Computed values

non-crystalline GeS2, one NH3 molecule, single-cell bottleneck, center-to-nearest-atom distance 2.59 Å in the pristine glass, closest approach 2.41 Å between H and S, evaluated at the transition state by r2SCAN+rVV10 (remark: a learned potential made the glass; one of the path's saddles is unconfirmed, so the barrier may be too low; a lower path may be missing) → harmonic wavenumber ν̃ of the 7th highest guest mode in a rigid glass matrix 370 cm^-1, harmonic wavenumber ν̃ of the 8th highest guest mode in a rigid glass matrix 320 cm^-1, harmonic wavenumber ν̃ of the 9th highest guest mode in a rigid glass matrix 210 cm^-1, harmonic wavenumber ν̃ of the 10th highest guest mode in a rigid glass matrix 180 cm^-1, harmonic wavenumber ν̃ of the 11th highest guest mode in a rigid glass matrix 130 cm^-1